Simulation summary

Formula & Case & Method & Ga–N_LG distance (LG: leaving group) [Å] & Magnitude of the imaginary vibrational frequency [cm⁻¹] \\
\hline
2nd TS of Ga-N scission in GaN wet etching (etchant HF, water solvent, cluster model GaCl$_2$(H$_2$O)-NHGa(OH)$_2$(H$_2$O)) & 3 further explicit waters, etchant at 1 mol/L, a path on which the metal first binds the new group; at this point: Ga-N breaks & B3LYP-D4/C-PCM & 3.152 & 68 \\